Simulation summary

N at an interstitial site in the Σ9(114)[1-10] symmetric tilt grain boundary of bcc Mo, one N atom per 0.21 nm² of boundary, pulled along its normal at 0 K with the lateral lattice held, 36-site bicrystal 4.5 Å across at its narrowest with boundaries 14 Å apart, strain counted from the clean bicrystal's length, tension positive by DFT-PBEsol (remark: not fully relaxed) => normal stress (at 18% strain) 15.0 GPa